With r²SCAN, we obtain for the interface between Nb and CdS(000-1) an interfacial energy per unit area (γ_int) of -0.491 J/m².
Calculations on the interface between Zn and GaP(001) with r²SCAN yield an interfacial energy per unit area (γ_int) of 0.543 J/m².
With r²SCAN, we obtain for the interface between Ru and Cd2SeTe(110) an interfacial energy per unit area (γ_int) of 1.69 J/m².
With r²SCAN, we obtain for Cu on ZnTe(110) an interfacial energy per unit area (γ_int) of 1.07 J/m².
With r²SCAN, we obtain for Mg on InP(001) an interfacial energy per unit area (γ_int) of -0.357 J/m².
Calculations on TiC on GaP(001) with r²SCAN yield an interfacial energy per unit area (γ_int) of 0.419 J/m².
Calculations on the interface between PdGe and Ge(110) with r²SCAN yield an interfacial energy per unit area (γ_int) of 0.921 J/m².
With r²SCAN, we obtain for the interface between In and InAs(001) an interfacial energy per unit area (γ_int) of 0.427 J/m².